Computed values

## VOF3 in #14
r2SCAN+rVV10 results
V 3d orbital occupancy per atom: 2.8
VBM-referenced center of mass of the occupied V 3d partial DOS: -2.60 eV
O 2p orbital occupancy per atom: 4.3
VBM-referenced center of mass of the occupied O 2p partial DOS: -0.88 eV
F 2p orbital occupancy per atom: 5.5
VBM-referenced center of mass of the occupied F 2p partial DOS: -2.28 eV

## KLaCdBr6 in P-31c
r2SCAN+rVV10 results
K 3p orbital occupancy per atom: 6.0
VBM-referenced center of mass of the occupied K 3p partial DOS: -11.52 eV
La 5d orbital occupancy per atom: 1.6
La 4f orbital occupancy per atom: 0.2
VBM-referenced center of mass of the occupied La 4f partial DOS: -0.54 eV
Cd 4d orbital occupancy per atom: 10

## Rb3Dy3TeS8 in R-3m
r2SCAN+rVV10 results
Rb 4p orbital occupancy per atom: 6.0
VBM-referenced center of mass of the occupied Rb 4p partial DOS: -10.41 eV
Dy 5d orbital occupancy per atom: 1.8
Te 5s orbital occupancy per atom: 2.0
VBM-referenced center of mass of the occupied Te 5s partial DOS: -10.84 eV
Te 5p orbital occupancy per atom: 2.9

## gold indium germanide AuIn6Ge2 in #189
DFT-r2SCAN results
Au 5d orbital occupancy per atom: 9.5
occupied Au 5d band center relative to the Fermi level: -5.29 eV
In 5s orbital occupancy per atom: 1.3
occupied In 5s band center relative to the Fermi level: -4.65 eV
In 5p orbital occupancy per atom: 1.7
occupied In 5p band center relative to the Fermi level: -4.13 eV

## silver nickel fluoride AgNiF3 in #62
r2SCAN+U results
Ag 4d orbital occupancy per atom: 10
VBM-referenced center of mass of the occupied Ag 4d partial DOS: -0.49 eV
Ni 3d orbital occupancy per atom: 8.1
VBM-referenced center of mass of the occupied Ni 3d partial DOS: -2.49 eV
F 2p orbital occupancy per atom: 5.7
VBM-referenced center of mass of the occupied F 2p partial DOS: -3.90 eV

## AcMo2O7F in #13
DFT-r2SCAN results
Ac 6d orbital occupancy per atom: 0.9
VBM-referenced center of mass of the occupied Ac 6d partial DOS: -2.78 eV
Ac 5f orbital occupancy per atom: 0.4
VBM-referenced center of mass of the occupied Ac 5f partial DOS: -2.21 eV
Mo 4d orbital occupancy per atom: 3.4
VBM-referenced center of mass of the occupied Mo 4d partial DOS: -3.59 eV

## intermetallic Mg6CuIn in #139
DFT-r2SCAN results
Cu 3d orbital occupancy per atom: 9.8
occupied Cu 3d band center relative to the Fermi level: -3.02 eV
In 5s orbital occupancy per atom: 1.7
occupied In 5s band center relative to the Fermi level: -5.87 eV
In 5p orbital occupancy per atom: 3.6
occupied In 5p band center relative to the Fermi level: -2.82 eV

## BiAlO3 in C2/c
DFT-r2SCAN results
Bi 6s orbital occupancy per atom: 1.8
VBM-referenced center of mass of the occupied Bi 6s partial DOS: -8.14 eV
Bi 6p orbital occupancy per atom: 1.3
VBM-referenced center of mass of the occupied Bi 6p partial DOS: -3.73 eV
Al 3p orbital occupancy per atom: 0.7
VBM-referenced center of mass of the occupied Al 3p partial DOS: -4.58 eV

## intermetallic Sr3Ag4In2 in #12
DFT-r2SCAN results
Ag 4d orbital occupancy per atom: 9.9
occupied Ag 4d band center relative to the Fermi level: -4.89 eV
In 5s orbital occupancy per atom: 1.6
occupied In 5s band center relative to the Fermi level: -5.33 eV
In 5p orbital occupancy per atom: 2.8
occupied In 5p band center relative to the Fermi level: -1.75 eV

## intermetallic Sc8Ni2Zn in #12
DFT-r2SCAN results
Sc 3d orbital occupancy per atom: 1.9
occupied Sc 3d band center relative to the Fermi level: -1.26 eV
Ni 3d orbital occupancy per atom: 8.9
occupied Ni 3d band center relative to the Fermi level: -2.36 eV
Zn 3d orbital occupancy per atom: 9.9
occupied Zn 3d band center relative to the Fermi level: -6.93 eV

## potassium palladium thorium sulfide K2Pd3ThS6 in #69
r2SCAN+rVV10 results
K 3p orbital occupancy per atom: 6.0
VBM-referenced center of mass of the occupied K 3p partial DOS: -13.36 eV
Pd 4d orbital occupancy per atom: 8.9
VBM-referenced center of mass of the occupied Pd 4d partial DOS: -2.58 eV
Th 6d orbital occupancy per atom: 2.4
Th 5f orbital occupancy per atom: 0.6

## intermetallic Ta2MnAl3 in #194
DFT-r2SCAN results
Ta 5d orbital occupancy per atom: 4.1
occupied Ta 5d band center relative to the Fermi level: -2.09 eV
Mn 3d orbital occupancy per atom: 5.8
occupied Mn 3d band center relative to the Fermi level: -2.52 eV
Al 3p orbital occupancy per atom: 2.4
occupied Al 3p band center relative to the Fermi level: -3.94 eV

## intermetallic Mn5Pd6In in #10
DFT-r2SCAN results
Mn 3d orbital occupancy per atom: 5.4
occupied Mn 3d band center relative to the Fermi level: -3.94 eV
Pd 4d orbital occupancy per atom: 9.4
occupied Pd 4d band center relative to the Fermi level: -3.77 eV
In 5s orbital occupancy per atom: 1.2
occupied In 5s band center relative to the Fermi level: -6.78 eV

## Fr2PbCl6 in Fm-3m
r2SCAN+rVV10 results
Pb 6s orbital occupancy per atom: 1.3
VBM-referenced center of mass of the occupied Pb 6s partial DOS: -7.46 eV
Pb 6p orbital occupancy per atom: 1.7
Cl 3p orbital occupancy per atom: 5.5
VBM-referenced center of mass of the occupied Cl 3p partial DOS: -0.91 eV

## titanium tin boride Ti3SnB in #194
DFT-r2SCAN results
B 2p orbital occupancy per atom: 2.5
occupied B 2p band center relative to the Fermi level: -2.90 eV

## barium magnesium rhenium nitride Ba3MgRe2N6 in #164
DFT-r2SCAN results
Ba 5p orbital occupancy per atom: 6.0
VBM-referenced center of mass of the occupied Ba 5p partial DOS: -12.46 eV
Re 5d orbital occupancy per atom: 4.7
VBM-referenced center of mass of the occupied Re 5d partial DOS: -3.65 eV
N 2p orbital occupancy per atom: 4.3
VBM-referenced center of mass of the occupied N 2p partial DOS: -2.85 eV

## Y2NiIrAl4 in Amm2
DFT-r2SCAN results
Al 3p orbital occupancy per atom: 2.3
occupied Al 3p band center relative to the Fermi level: -2.94 eV

## SrZn2AsN in Cmcm
DFT-r2SCAN results
N 2p orbital occupancy per atom: 4.9
VBM-referenced center of mass of the occupied N 2p partial DOS: -2.21 eV

## erbium nickel germanide ErNiGe3 in #65
DFT-r2SCAN results
Er 5d orbital occupancy per atom: 2.3
occupied Er 5d band center relative to the Fermi level: -3.06 eV
Ni 3d orbital occupancy per atom: 8.9
occupied Ni 3d band center relative to the Fermi level: -2.68 eV
Ge 4s orbital occupancy per atom: 1.4
occupied Ge 4s band center relative to the Fermi level: -9.28 eV

## Ti5Si3N in #193
DFT-r2SCAN results
Ti 3d orbital occupancy per atom: 2.9
occupied Ti 3d band center relative to the Fermi level: -2.07 eV
Si 3p orbital occupancy per atom: 3.1
occupied Si 3p band center relative to the Fermi level: -3.10 eV
N 2p orbital occupancy per atom: 4.1
occupied N 2p band center relative to the Fermi level: -4.86 eV

## copper nickel indium sulfide Cu2NiInS4 in #121
DFT-r2SCAN results
In 5p orbital occupancy per atom: 1.5
S 3p orbital occupancy per atom: 4.8
occupied S 3p band center relative to the Fermi level: -3.85 eV

## potassium cerium silver selenide KCe2AgSe4 in #63
r2SCAN+rVV10 results
K 3p orbital occupancy per atom: 6.0
VBM-referenced center of mass of the occupied K 3p partial DOS: -14.22 eV
Ag 4d orbital occupancy per atom: 9.8
VBM-referenced center of mass of the occupied Ag 4d partial DOS: -4.57 eV
Ce 5d orbital occupancy per atom: 1.8
Ce 4f orbital occupancy per atom: 1.2

## C4H6N2O3 in #19
r2SCAN+rVV10 results
N 2p orbital occupancy per atom: 2.7
VBM-referenced center of mass of the occupied N 2p partial DOS: -5.08 eV

## intermetallic Cu2HfGa in #194
DFT-r2SCAN results
Ga 4p orbital occupancy per atom: 2.8
occupied Ga 4p band center relative to the Fermi level: -3.24 eV